Computed values

According to r²SCAN+rVV10, NbTcS₄ in Pm, no. 6 has a number of electrons in occupied 4d states per Nb atom of 4.1, a number of electrons in occupied 4d states per Tc atom of 5.6, a technetium 4d band centre (filled states only, valence band top at zero) of -3.51 eV, a number of electrons in occupied 3p states per S atom of 4.3 and a sulfur 3p band centre (filled states only, valence band top at zero) of -3.82 eV. According to r²SCAN, LaScO3 in I4/mcm has an average Bader charge of La of 2.13 e, an average Bader charge of Sc of 2.06 e and an average Bader charge of O of -1.40 e.